First-principles data

Q: What does PBEsol give for W incorporated on the Zr sublattice (W_Zr) in Sr₂ZrAlO₆ (strontium zirconium aluminum oxide) [Fm-3m] (1 in every 4 substituted)?
A: The N(E) within ~0.4 eV of EF is 0.352 states/eV per atom.

Q: What does HSE06+D3(BJ) give for TaSn₃S₄Se₄ [Pm] (remark: doubtful: it includes the strain energy of another functional's geometry)?
A: The E_f is -0.6 eV/atom.

Task: estimate the PBEsol result for the (11-20) surface plane of ordered Mg₀.₄Zn₀.₆Se₀.₄Te₀.₆ [R3m] (film thickness 8.5 Å).
Answer: electron affinity 3.6 eV

Task: estimate the PBEsol result for the (10-11) surface plane of intermetallic W₄Ni₉ [R-3m] (film thickness 11.8 Å).
Answer: E_vac − EF 4.8 eV

Task: estimate the PBEsol result for Li substituting for Pd (14-fold site) in Sc4IrPd3 [P4/mmm] (1 in 12).
Answer: N(E) within ~0.4 eV of EF 0.685 states/eV per atom

Task: estimate the HSE06 result for a neutral N vacancy (next to 3 In and 3 Y) in YSc3In2N6 [P-3m1] (36-atom cell).
Answer: computed max. energy gap near EF 1.277 eV and computed energy separation between the highest filled and lowest empty states 0.000 eV

Task: estimate the MS0 result for intermetallic Ta₂Ti₃Ru₇ [P3m1].
Answer: N(E) within ~0.4 eV of EF 1.039 states/eV per atom

Task: estimate the HSE06 result for Ni incorporated on the Fe sublattice (Ni_Fe) in intermetallic FeRh₃Al₂ [P4/mmm] (1 in every 4 substituted).
Answer: N(E) within ~0.4 eV of EF 0.136 states/eV per atom, spin polarization P close to the Fermi level 1.71 %, total spin magnetic moment of the cell 14.89 μB and largest local magnetic moment (spin contribution) 3.731 μB